Calculated properties

[r2SCAN (our DFT code, on a learned potential's structure, transmission mesh ang: 130)] Cu Σ5(210) STGB: specific resistance = 0.138 fΩ m²
[LDA (CP2K, on a learned potential's structure)] (11-22) grain boundary in Ru with interstitial O at site 1: specific resistance = 0.519 fΩ m²
[r2SCAN (our DFT code, on a learned potential's structure, lead ang: 30, mesh ang: 28, transmission mesh ang: 130)] Σ = 19 (116) grain boundary in Mo with S inserted into cavity 2: specific resistance = 1.161 fΩ m²
[LDA (SIESTA, on a learned potential's structure, single-ζ)] Σ5(210) Cu GB with C_i at site 2: specific resistance = 0.942 fΩ m²
[r2SCAN (our DFT code, on a learned potential's structure, cutoff ev: 520, mesh ang: 32, transmission mesh ang: 160)] Ru(20-21) GB with C_i at site 1 and C_i at site 2: specific resistance = 0.855 fΩ m²
[LDA (CP2K, on a learned potential's structure)] Σ13(320) Rh grain boundary with N substituted at the tight site: specific resistance = 0.72 fΩ m²
[LDA (CP2K, unrelaxed, basis: double-ζ polarised, mesh ang: 28, transmission mesh ang: 130)] Mo Σ19(116) grain boundary: specific resistance = 0.848 fΩ m²
[r2SCAN (CP2K, on a learned potential's structure, transmission mesh ang: 130)] intergranular boundary parallel to (11-23) in Ru: specific resistance = 0.625 fΩ m²
[r2SCAN (CP2K, on a learned potential's structure)] a Σ17(410) grain boundary in Cu with S for its roomy atom: specific resistance = 0.752 fΩ m²
[r2SCAN (our DFT code, on a learned potential's structure, mesh ang: 28, transmission mesh ang: 130)] Σ3(111) GB in Cu with interstitial O at site 2 in a 2× supercell: specific resistance = 1.517 fΩ m²
[r2SCAN (CP2K, on a learned potential's structure, mesh ang: 28, transmission mesh ang: 130)] Σ17(334) GB in Mo with S replacing the Mo atom at the spacious site and C replacing the one at the compact site: specific resistance = 1.089 fΩ m²
[LDA (CP2K, on a learned potential's structure)] Σ11(332) grain boundary in W with Si at interstitial site 2 and O at interstitial site 3: specific resistance = 1.715 fΩ m²